Simulation summary

DFT (PBEsol) run on Ni_Ru at the Σ3 (111)[11̄0] STGB in CsCl-type RuAl, one solute per 0.62 nm² of boundary area (remark: not checked against measurements) finished: solute binding energy at the most stable site relative to a substitutional site in bulk RuAl, negative if bound = 0.09 eV
r2SCAN meta-GGA run on Si substituting for Ru at the metastable form of the coincidence interface of RuAl(110) with O-terminated α-quartz SiO2(0001), substitutional solute on the Ru sublattice at 2.6 Å from the interfacial plane, 1.26 nm² per solute, 10:6 supercell matching, rotation 0°, in-plane strain in SiO₂ of 1.1% and -1% (remark: not checked against measurements; an idealized interface, with no sites tried inside the SiO2; the partner has distorted; the clean interface may be only metastable; may not be fully relaxed; the host has moments that may be an artifact; the interface was relaxed in a higher electronic state) finished: segregation energy E_seg (zero: solute substituting in bulk RuAl, negative: bound) = -2.93 eV
r2SCAN meta-GGA run on Cl occupying Al sites at the coincidence-lattice interface of RuAl(110) against N-terminated TiN(111), 1 solute per 1.64 nm², 13:21 surface unit cell match, twist angle 11.3°, TiN strain 1.7% and -1.2% (remark: not checked against measurements; an idealized interface, with no sites tried inside the TiN) finished: solute binding energy at the most stable site relative to a substitutional site in bulk RuAl, negative if bound = -1.31 eV
r2SCAN meta-GGA run on P-for-Ru substitution at the CSL interface of RuAl(110) and 3C-SiC(111) (Si-terminated), substitutional solute on the Ru sublattice at 3.2 Å from the interfacial plane, 1.64 nm² per solute, 13:20 supercell matching, rotation 16.1°, in-plane strain in SiC of 0.8% and -1.3% (remark: not checked against measurements; an idealized interface, with no sites tried inside the SiC; the host has moments that may be an artifact) finished: segregation energy E_seg (zero: solute substituting in bulk RuAl, negative: bound) = -0.64 eV